{"compound": "FrK2F3", "space_group": "P-3m1, trigonal", "method": "LAK", "calculated minimum direct band gap [eV]": 5.917}